| Formula | Case | Functional | Remark | Removal energy (at the easiest site found, with any ligands taken from the surface) [eV] |
|---|---|---|---|---|
| initially bare C-type (bixbyite) Y$_2$O$_3$(111) after HCl adsorption to a surface coverage of 9.3 per square nanometer | removal of one surface atom as H2O(g), periodic surface cell, 1.94 nm² in area | HSE06//r2SCAN+rVV10 | not checked against measurements; a rebuilt layer, which a real surface needn't reach; an upper bound | 0.70 |
| initially bare Si(111), with adatoms and rest atoms (2×2), after adsorbing 10.4 Cl per nm² | removal of one surface atom as SiCl2(g), 1.53 nm² cell | r2SCAN+rVV10 | not checked against measurements; a rebuilt layer, which a real surface needn't reach; an upper bound | 1.82 |
| initially bare Rh(111), after adsorbing 4.0 I per nm² | removal of one surface atom as RhI3(g), 0.75 nm² cell | rev-vdW-DF2//r2SCAN+rVV10 | not checked against measurements; an upper bound; its electronic state is in doubt; r2SCAN+rVV10's magnetism here may be an artefact | 8.97 |
| originally adsorbate-free NiSi(010) (space group setting Pnma, shortest cell edge b) after an uptake of 0.9 S atoms/nm² | removal of one surface atom as Ni(g), periodic surface cell, 1.13 nm² in area | RPBE//r2SCAN+rVV10 | not checked against measurements; a rebuilt layer, which a real surface needn't reach; an upper bound; the starting surface has a lower form | 5.32 |
| initially bare Nb(110), after adsorbing 26.1 O per nm² | removal of one surface atom as NbO2(g), 0.92 nm² cell | rev-vdW-DF2//r2SCAN+rVV10 | not checked against measurements; a rebuilt layer, which a real surface needn't reach; an upper bound | 9.82 |
| F/Ru(10-10) with 4.4 F atoms nm⁻² adsorbed on the originally clean surface | removal of one surface atom as Ru(g), periodic surface cell, 0.92 nm² in area | rev-vdW-DF2//r2SCAN+rVV10 | not checked against measurements; an upper bound; its electronic state is in doubt; r2SCAN+rVV10's magnetism here may be an artefact | 8.13 |
| initially bare monoclinic WO3(001), after replacing 5.5 O per nm² by 2 F each | removal of one surface atom as WO2F2(g), 1.08 nm² cell | HSE06//r2SCAN+rVV10 | not checked against measurements; a rebuilt layer, which a real surface needn't reach; an upper bound | 1.05 |
| diamond(100)-(2×1) surface with H on both atoms of every dimer, one each, following adsorption of 4.0 HF per nm² | removal of one surface atom as CH2(g), periodic surface cell, 1.01 nm² in area | r2SCAN+rVV10 | not checked against measurements; a rebuilt layer, which a real surface needn't reach; an upper bound | 6.00 |
| HF-exposed α-quartz SiO$_2$(0001), 9.7 F nm⁻², with 5.6 HF nm⁻² adsorbed | removal of one surface atom as H2O(g), periodic surface cell, 1.44 nm² in area | RPBE//r2SCAN+rVV10 | not checked against measurements; a rebuilt layer, which a real surface needn't reach; an upper bound | 0.51 |
| O/Ag(111) with 27.8 O atoms nm⁻² adsorbed on the originally clean surface | removal of one surface atom as AgO(g), periodic surface cell, 0.86 nm² in area | RPBE//r2SCAN+rVV10 | not checked against measurements; a rebuilt layer, which a real surface needn't reach; an upper bound; the slab may be too thin | 2.97 |
| initially bare amorphous HfO$_2$ surface at an adsorbed HCl coverage of 7.5 nm⁻² | removal of one surface atom as H2O(g), periodic surface cell, 1.20 nm² in area | HSE06//r2SCAN+rVV10 | not checked against measurements; a rebuilt layer, which a real surface needn't reach; an upper bound; one patch of a glass that a learned potential made | 0.78 |
| (0001) surface of α-Al$_2$O$_3$ with 7.3 HF per nm² adsorbed on the clean surface | removal of one surface atom as AlF3(g), periodic surface cell, 1.37 nm² in area | r2SCAN+rVV10 | not checked against measurements; a rebuilt layer, which a real surface needn't reach; an upper bound | 4.15 |